Calculated properties

| compound | space group | case | theory | average Si–O bond length over 6 bonds to the defect Si [angstrom] |
|---|---|---|---|---|
| rhombohedral lanthanum aluminate | R-3c | complex of silicon on the aluminum site and calcium on the lanthanum site, C1-symmetric defect with net charge 0 | HSE06 at r2SCAN's lattice | 1.813 |